Computed values

Formula  Case  Theory  Remark  Absolute value of C_Q(¹¹⁵In), averaged over 6 In-occupied sites [MHz]  min. absolute ¹¹⁵In QCC (C_Q, 6 In sites) [MHz]  Upper end of the range of ¹¹⁵In C_Q magnitudes at 6 indium sites [MHz]  1σ variation over 6 In sites in the unsigned ¹¹⁵In NMR quadrupolar coupling C_Q [MHz]
low-density amorphous InGaZnO<sub>4</sub> (4.75 g/cm³)  nearest metal to an H on metal at an O vacancy holding two H (charge 0)  DFT (r2SCAN)  such values missed their lab check, which had only other elements; a learned potential made the glass; some sites include a lasting rearrangement of the glass  283  92  481  156